| crystal | case | method | remark | result |
|---|---|---|---|---|
| ZrCp(NMe2)3 adsorbed on bare InP(110) | coverage 0.68 × 10¹⁴ cm⁻², molecular state | rev-vdW-DF2//r2SCAN+rVV10 | the same calculation in r2SCAN+rVV10 missed its lab check | adsorption energy (negative if bound) -1.20 eV |
| Mn(EtCp)2 adsorbed on α-cristobalite SiO2(101) with 4.9 single silanols per nm² | coverage 0.61 × 10¹⁴ cm⁻², molecular state | rev-vdW-DF2//r2SCAN+rVV10 | the same calculation in r2SCAN+rVV10 missed its lab check | adsorption energy (negative if bound) -0.82 eV |
| AlMe3 adsorbed on bare tetragonal SrTiO3(001), SrO-ended | coverage 0.83 × 10¹⁴ cm⁻², molecular state | ωB97M-V//r2SCAN+rVV10 | not checked against measurements; the real surface's reconstruction is left out; counts from the monomer, though the vapour can be largely dimers | adsorption energy (negative if bound) -3.23 eV |
| SiMe3(NMe2) adsorbed on Si(100)-(2×1), with one F on each dimer atom | coverage 0.85 per nm², intact | RPBE-D3//r2SCAN+rVV10 | not checked against measurements | adsorption energy (negative if bound) -0.27 eV |
| AlEt3 adsorbed on amorphous Si3N4 with 4.3 NH2 and 4.3 NH per nm² | coverage 0.86 per nm², intact | RPBE-D3//r2SCAN+rVV10 | not checked against measurements; one small patch, and a learned potential made the glass; counts from the monomer, though the vapour can be largely dimers; the surface is metastable, as it has a lower form | adsorption energy (negative if bound) -1.66 eV |
| BHCl2* on Co(0001) | - | optB88-vdW//rev-vdW-DF2 | the same calculation in rev-vdW-DF2 missed its lab check | adsorption energy (negative if bound) -1.55 eV; formation energy (against HCl(g), BH3(g) and H2(g)) -3.34 eV |
| N2 adsorbed on the bare (111) facet of Ir | coverage 0.98 × 10¹⁴ cm⁻², molecular state | vdW-DF2 | the same calculation in r2SCAN+rVV10 missed its lab check | adsorption energy (negative if bound) -0.26 eV |
| H2S adsorbed on chlorinated α-Al2O3(0001), with 5.1 terminal Cl and 5.1 bridging OH per nm² | coverage 0.73 × 10¹⁴ cm⁻², molecular state | rev-vdW-DF2//r2SCAN+rVV10 | not checked against measurements | adsorption energy (negative if bound) -0.36 eV |
| AlCl3-adsorbed hydroxylated anatase TiO2 (001) surface, 4.7 terminal OH groups/nm² | coverage 0.78 × 10¹⁴ cm⁻², molecular state | RPA@PBEsol//r2SCAN+rVV10 | not checked against measurements; the real surface's reconstruction is left out; counts from the monomer, though the vapour can be largely dimers | adsorption energy (negative if bound) -2.06 eV |
| acetylacetone (enol) adsorbed on hydroxylated rutile SnO2(110), with 4.7 terminal OH and 4.7 bridging OH per nm² | coverage 0.78 per nm², intact | rev-vdW-DF2//r2SCAN+rVV10 | not checked against measurements; depends on the slab's thickness | adsorption energy (negative if bound) -0.68 eV |
| SiH4 adsorbed on the bare (111) facet of Cu | coverage 1.14 × 10¹⁴ cm⁻², molecular state | rev-vdW-DF2 | the same calculation in r2SCAN+rVV10 missed its lab check | adsorption energy (negative if bound) -0.28 eV |
| CoCl2(ads) on CoSi2(111) with Si termination | - | rev-vdW-DF2 | this method missed its lab check | adsorption energy (negative if bound) -3.55 eV; formation energy (against Co(s), HCl(g) and H2(g)) -2.06 eV |
| acetylacetone (enol) adsorbed on AlN(0001), with NH2 on three in four of the top Al atoms and NH3 on the rest | coverage 1.00 per nm², intact | r2SCAN+rVV10 | not checked against measurements; the slab has an unscreened polarization field | adsorption energy (negative if bound) -0.62 eV |
| OH on a-HfO2 with 6.7 F per nm² | coverage 0.84 × 10¹⁴ cm⁻², molecular state | r2SCAN+rVV10 | not checked against measurements; one small patch, and a learned potential made the glass; the surface is metastable, as it has a lower form; a bond of the surface opens | adsorption energy (negative if bound) -1.82 eV |
| HBr adsorbed on Si-terminated Mo5Si3(110) | - | RPBE//rev-vdW-DF2 | the same calculation in rev-vdW-DF2 missed its lab check | adsorption energy (negative if bound) 0.08 eV |
| NF3 on H-precovered Ru(0001) at one monolayer, H in fcc hollows | coverage 0.99 × 10¹⁴ cm⁻², molecular state | vdW-DF2 | not checked against measurements | adsorption energy (negative if bound) -0.17 eV |